First-principles data

Crystal	Symmetry	Case	Theory	Remark	Density of states N(E) averaged over approximately E_F ± 0.4 eV [states/eV per atom]
Ni4Hf3Si4	Immm	point defect Y_Hf (6-fold site), 1 in 9	DFT-PBEsol	-	0.408
AgSb3	R-3m	point defect N_i⁰, 52-atom cell	HISS	-	0.394
Ga2NiPd3La2	P3m1	-	vdW-DF2	-	0.614
Bi3Zr4	I-43d	-	DFT-HSE06	-	0.627
PtAu2	I4/mmm	-	DFT-HSE06	-	0.323
Cu3Ti3S8	R-3m	point defect V_Cu⁰ (4-fold site), 28-atom cell	DFT-PBEsol	-	0.382
Sc2SeS	R3m	point defect C_i⁰, 52-atom cell	AM05	doubtful: the average over energy may be far from the value at the Fermi level itself, and can even change the other way	0.339
Zr3Hf2C2N3	Cm	point defect Zr_Hf⁰ (next to 6 N), 30-atom cell	SCAN+rVV10	-	0.222